First-principles data

rearranged form of amorphous Si3N4 with F and NH, after replacing 2.6 N per nm² by 3 F each, A = 1.16 nm² per surface cell by r²SCAN+rVV10 (remark: a rebuilt layer, which a real surface needn't reach; one patch of a glass that a learned potential made) → shift of the vacuum level from the unmodified surface (against the potential deep in the slab) 0.42 eV
a rearranged form of fluorinated β-Ga2O3(010), with terminal F and bridging F, after adsorbing 2.9 HF per nm², 1.37 nm² cell by r²SCAN+rVV10 (remark: a rebuilt layer, which a real surface needn't reach) → shift of the vacuum level from the unmodified surface (against the potential deep in the slab) -1.12 eV
H-passivated Si(111) (one H per top Si atom) in which 0.9 H/nm² have been swapped for F, A = 1.15 nm² per surface cell by HSE06//r²SCAN+rVV10 (remark: r2SCAN+rVV10 missed its lab check on level shifts) → shift of the vacuum level from the unmodified surface (against the potential deep in the slab) 0.22 eV
initially bare AlN(10$\bar{1}$0), after replacing 3.2 N per nm² by 3 F each, A = 0.93 nm² per surface cell by HSE06//r²SCAN+rVV10 → shift of the vacuum level from the unmodified surface (against the potential deep in the slab) 3.76 eV
α-quartz SiO$_2$(0001) after exchange of 1.4 O/nm² for F at a F:O ratio of 2:1, starting from the bare siloxane termination, A = 1.44 nm² per surface cell by HSE06//r²SCAN+rVV10 → shift of the vacuum level from the unmodified surface (against the potential deep in the slab) 0.15 eV
rearranged fluorinated wurtzite-type ZnO(10$\bar{1}$0) with surface F, after 2-for-1 replacement of oxygen by fluorine (0.7 O replaced per nm²), A = 1.34 nm² per surface cell by HSE06//r²SCAN+rVV10 (remark: a rebuilt layer, which a real surface needn't reach) → shift of the vacuum level from the unmodified surface (against the potential deep in the slab) -0.19 eV
initially bare anatase TiO$_2$(101) surface at an adsorbed HBr coverage of 1.7 nm⁻², A = 1.16 nm² per surface cell by HSE06//r²SCAN+rVV10 → shift of the vacuum level from the unmodified surface (against the potential deep in the slab) 0.62 eV
HF/α-Al$_2$O$_3$(0001) adsorption system (10.2 molecules nm⁻², initially clean surface), A = 1.37 nm² per surface cell by HSE06//r²SCAN+rVV10 (remark: a rebuilt layer, which a real surface needn't reach) → shift of the vacuum level from the unmodified surface (against the potential deep in the slab) 1.44 eV
initially clean GaN(10$\bar{1}$0) with 4.1 adsorbed HF molecules per nm², A = 0.99 nm² per surface cell by r²SCAN+rVV10 → shift of the vacuum level from the unmodified surface (against the potential deep in the slab) 1.42 eV
surface obtained from bare a-InGaZnO$_4$ by exchanging 0.9 O per nm² for 2 Br apiece, A = 1.16 nm² per surface cell by rev-vdW-DF2//r²SCAN+rVV10 (remark: one patch of a glass that a learned potential made) → shift of the vacuum level from the unmodified surface (against the potential deep in the slab) 0.07 eV
initially bare m-ZrO$_2$($\bar{1}$11) at an oxygen replacement density of 5.3 nm⁻², with 2 Cl taking the place of each O, A = 1.33 nm² per surface cell by HSE06//r²SCAN+rVV10 (remark: a rebuilt layer, which a real surface needn't reach) → shift of the vacuum level from the unmodified surface (against the potential deep in the slab) 2.40 eV
initially bare Ge(100), with buckled dimers (p(2×2)), after adsorbing 0.8 HCl per nm², 1.28 nm² cell by rev-vdW-DF2//r²SCAN+rVV10 (remark: r2SCAN+rVV10 missed its lab check on level shifts) → shift of the vacuum level from the unmodified surface (against the potential deep in the slab) 0.31 eV
bare HfO$_2$(001) (monoclinic, rearranged, 2.8 O replaced per nm², 2 Cl added per O removed), A = 1.05 nm² per surface cell by rev-vdW-DF2//r²SCAN+rVV10 (remark: a rebuilt layer, which a real surface needn't reach) → shift of the vacuum level from the unmodified surface (against the potential deep in the slab) 0.08 eV
initially bare diamond(100), with symmetric dimers (2×1), after adsorbing 23.7 F per nm², 1.01 nm² cell by r²SCAN+rVV10 (remark: a rebuilt layer, which a real surface needn't reach; r2SCAN+rVV10's magnetism here may be an artefact; this method missed its lab check on level shifts) → shift of the vacuum level from the unmodified surface (against the potential deep in the slab) 1.75 eV
fluorinated bixbyite In$_2$O$_3$(111), with 3.4 bridging F per nm², after replacing 1.7 O per nm² by 2 F each, A = 1.78 nm² per surface cell by rev-vdW-DF2//r²SCAN+rVV10 → shift of the vacuum level from the unmodified surface (against the potential deep in the slab) 0.21 eV
initially bare Si0.5Ge0.5(100), with buckled dimers (p(2×2)), after adsorbing 1.6 HCl per nm², A = 1.23 nm² per surface cell by RPBE//r²SCAN+rVV10 (remark: one random arrangement of the alloy; r2SCAN+rVV10 missed its lab check on level shifts) → shift of the vacuum level from the unmodified surface (against the potential deep in the slab) 0.30 eV
HF/α-MoO$_3$(010) adsorption system (0.8 molecules nm⁻², initially clean surface), A = 1.29 nm² per surface cell by rev-vdW-DF2//r²SCAN+rVV10 (remark: the slab may be too thin) → shift of the vacuum level from the unmodified surface (against the potential deep in the slab) -0.02 eV
pristine rutile SnO$_2$(110) after substitution of 2 Cl for each of 0.8 O/nm², A = 1.29 nm² per surface cell by r²SCAN+rVV10 (remark: sensitive to the slab's thickness) → shift of the vacuum level from the unmodified surface (against the potential deep in the slab) 0.18 eV
initially bare InP(110), after adsorbing 12.2 Cl per nm², 1.47 nm² cell by HSE06//r²SCAN+rVV10 (remark: a rebuilt layer, which a real surface needn't reach; r2SCAN+rVV10 missed its lab check on level shifts) → shift of the vacuum level from the unmodified surface (against the potential deep in the slab) 1.66 eV